beta-silicon nitride, (Al_Si–Ti_Si) defect complex, charge 0, spin 1/2, about C1 symmetry, nucleus: Si with 4 N at 1.72 to 1.77 Å, 1.77 Å from the atom with the most spin, the higher in isotropic coupling's size of 2 such / r2SCAN on HSE06 geometries / net spin on the atom (in its Voronoi cell) -0.002 electrons
third transition state in the aqueous cleavage of the Si-O bond of SiF-O at a corner of the prism Si6O9, on the edge between its two triangles, whose other corners bear H (a cluster model of SiO2) by HF, 3 further explicit waters, etchant at 1 mol/L, associative path; at this point: H transfer / ωB97M-V/SMD//B3LYP-D4 / Si-O Wiberg bond order (bond to the leaving group) 0.41 / intrinsic atomic orbital charge on the central Si 1.91 e / intrinsic atomic orbital charge on the leaving O -0.91 e
bare rutile TiO2(110), ordered monolayer of the sulfonic acid C12H26O3S (R-SO3H → RSO3* + H*, R = dodecyl, H* on a surface anion), 2.61 molecules per nm², 1 per cell / rev-vdW-DF2 (remark: not checked against measurements; sensitive to the slab's thickness) / reaction energy per molecule (from the uncoated surface and the gas, negative if favourable) -3.03 eV / reaction energy per area (from the uncoated surface and the gas, negative if favourable) -7.9 eV/nm²
monoclinic zirconia in P2₁/c, monoclinic, (Y_Zr–Hᵢ) defect complex, charge -1, spin 1/2, about C1 symmetry, nucleus: Zr with 7 O at 2.03 to 2.29 Å, 3.32 Å from the atom with the most spin / r2SCAN on HSE06 geometries (remark: hardly checked against measurements for such a metal; this charge is never the stable one; much of the isotropic part may be the PAW potential's error; the isotropic part is numerically unsure by about 3 MHz; the orbital term is left out, and may be large; the isotropic part lacks core polarization; in a test radical the isotropic part was over 25% off the all-electron value) / isotropic ⁹¹Zr hyperfine coupling a 8.99 MHz
gaseous WOCl4(thf)⁻, doublet, anion of: tetrachlorooxo(tetrahydrofuran)tungsten / ωB97X-D3(BJ) / Hirshfeld charge on the W atom 0.48 e / Hirshfeld charge on the lone O on the central W -0.31 e / Hirshfeld charge on each Cl atom -0.30 e / Hirshfeld charge on the tetrahydrofuran ligand 0.02 e / Hirshfeld spin population on the W atom 0.81 / Hirshfeld spin population on the lone O on the central W -0.04
monoclinic gallium oxide, (Fe_Ga–S_O) defect complex, most stable geometry for each charge state / DD-r2SCAN (remark: not checked against measurements) / relaxation volume (charge 0) 12.7 Å³
single S atom on free-standing 1L h-BN with a four-atom vacancy of one N plus its three first neighbours, at the energetically deepest site / HSE06-D3(BJ) on r2SCAN+rVV10 geometries (remark: bonds of the sheet break open) / net spin moment 4 μB / theoretical gap between the filled and empty levels at Γ (in a periodic sheet of 68 atoms) 1.44 eV
orthorhombic Hf0.5Zr0.5O2 between TiN(111) electrodes, added O atom (bonded to 6 Ti at 2.21 to 2.24 Å; 3.5 Å into the electrode from the electrode's outer plane that the polarization points towards) at O on N's site (3.5 Å into the electrode from the electrode's outer plane that the polarization points towards) in a stack / r2SCAN ΔSCF (remark: atoms' shifts narrowly missed their lab check; one small model of the interface; the stack's own moments are left out; the shift's zero is unsure by a few tenths of an eV; includes this model's interface dipole) / core-level O 1s binding-energy shift (relative to the mean line 3 to 5.5 Å from the metal in the orthorhombic Hf0.5Zr0.5O2 without the defect) -0.27 eV